Simulation summary

- ordered Ge0.5Sn0.5S0.5Se0.5 in P4/mmm: DFT (PBE) theoretical band gap 0.00 eV
- tetragonal HfO2: RPBE theoretical band gap 4.68 eV; vs expt.: HfO2 (monoclinic, P21/c): band gap = 5.8 eV
- Nb3W3Zn4 in Amm2: DFT (PBEsol) theoretical band gap 0.00 eV
- hexagonal ZnSe: HSE06@PBE theoretical band gap 2.40 eV; vs expt.: band gap = 2.8 eV (wurtzite, 0 K, direct)